Simulation summary

DFT (r2SCAN) predicts that Ba2AlGe [P2_1/m, monoclinic] has a Pugh's ratio B/G of 1.55, a longitudinal sound velocity of 3.45 km s⁻¹, a shear wave velocity of 2.03 km s⁻¹, an average acoustic velocity of 2.25 km s⁻¹, a θ_D of 204 K and a minimum lattice thermal conductivity κ_min of 0.39 W/(m K). DFT (r2SCAN) gives MnPd6Cu5 [Cmmm, orthorhombic] a 3d orbital population per Mn atom (occupied states) of 5.4, an occupied Mn 3d band center relative to the Fermi level of -2.92 eV, a 4d orbital population per Pd atom (occupied states) of 9.5, an occupied Pd 4d band center relative to the Fermi level of -2.65 eV, a 3d orbital population per Cu atom (occupied states) of 9.8 and an occupied Cu 3d band center relative to the Fermi level of -2.04 eV. DFT (r2SCAN) predicts that Ca2RhGa [P2_1/m, monoclinic] has a C_abs/V of a small sphere in water (400–700 nm) of 22 μm²/μm³ and a C_abs/V of a small sphere in water (700–1350 nm) of 7.1 μm²/μm³. hybrid DFT (HSE06) predicts that Cs3O(NO2) [I4cm, tetragonal] has a calculated electronic band gap of 1.24 eV. r²SCAN+rVV10 predicts that Rb3SnBr7 [Cm, monoclinic] has an occupied Br 4p band center relative to the valence band maximum of -1.36 eV. DFT (r2SCAN) predicts that Li2GdTmF8 [I-4, tetragonal] has a separation between the lowest conduction band and the next one of the same spin of 0.00 eV, an energy separation to the opposite-spin conduction band minimum of 1.77 eV, an effective mass of a hole (m*_h) of 21 m₀, a hole DOS mass m_dh of 15 m₀, a valence band effective density of states N_v at 300 K of 1.5e+21 cm⁻³ and a VB1–VB2 splitting in the spin channel of the VBM of 0.04 eV. r²SCAN+SOC gives Ba6Y2Ga4O15 [P2/c, monoclinic] a SOC-induced valence-band spin splitting of 0.00 meV, a linear spin-splitting coefficient for holes of 0.00 eV Å, a conduction-band spin splitting of 0.00 meV and a linear spin-splitting coefficient of the conduction band of 0.00 eV Å. DFT (r2SCAN) gives La3RuCu [P-1, triclinic] a free-carrier plasma frequency of 2.41 eV, a root mean square (RMS) electron velocity on the Fermi surface of 3.00 ×10⁵ m/s, a ρλ of 27.1 ×10⁻¹⁶ Ω m², a minimum unscreened plasma frequency of 2.00 eV, an ω_p,max of 2.75 eV and a ρλ product along the best axis of 21.4 ×10⁻¹⁶ Ω m². r²SCAN+rVV10 gives C6H18Cl4N2Pt [P2_1/c, monoclinic] a nearest-neighbour N–H distance of 1.02 Å, a nearest-neighbour H–C distance of 1.09 Å, a nearest-neighbour N–Pt distance of 2.08 Å and a nearest-neighbour Pt–Cl distance of 2.32 Å. r²SCAN+rVV10 predicts that BaAg2InTe4 [I-42m, tetragonal] has an absorptive part of the interband relative permittivity at 3 eV of 7.6 and an absorptive part of the interband relative permittivity at 5 eV of 9.1. r²SCAN+rVV10 predicts that CrTa2Te6 [C2/m] has a largest magnetic moment from the spin density integrated over an atomic sphere of 3.00 μB. DFT (r2SCAN) gives Cs2Eu(CO3)2 [R-3m, rhombohedral] an electron effective mass m_n* (density of states) of 0.70 m₀, an effective density of states in the conduction band at 300 K of 1.5e+19 cm⁻³, a separation between the lowest conduction band and the next one of the same spin of 0.67 eV, an energy separation to the opposite-spin conduction band minimum of 0.36 eV, an effective mass of a hole (m*_h) of 41 m₀ and a hole DOS mass m_dh of 23 m₀.